Calculated properties

ZrGeTe (P4/nmm) / HSE06+SOC / undoped Seebeck coefficient at room temperature in the density-of-states scattering model 9 μV/K / undoped Seebeck coefficient at 600 K in the density-of-states scattering model 14 μV/K